Crystal	Space group	System	Theory	Result
YCuS2	P3m1	keeping the YCuSe2 lattice	HSE06 hybrid DFT	minimum optical phonon frequency ω_min at the Γ point (imaginary modes negative) -46.24 1/cm
Ni2CuAl5	Pm	-	DFT (PBEsol)	minimum optical phonon frequency ω_min at the Γ point (imaginary modes negative) 84.81 1/cm; electron-phonon coupling constant λ 0.363; electron MFP at 300 K 9.263 nm
In3BN2SbP	Cm	-	r2SCAN meta-GGA	minimum optical phonon frequency ω_min at the Γ point (imaginary modes negative) 64.05 1/cm
PtS (platinum(II) sulfide)	P4_2/mmc	-0.5% uniaxial strain parallel to [100]	PBEsol0+SOC	minimum optical phonon frequency ω_min at the Γ point (imaginary modes negative) 115.6 1/cm